Crystal & Space group & Functional & Result \\
\hline
ZrNi2Cu & P4/mmm & PBEsol & frequency of the lowest Γ-point optical mode (negative values denote imaginary frequencies) 130.1 cm⁻¹ \\
Y3Ir2Cu & P4/mmm & PBEsol & B0 112 GPa \\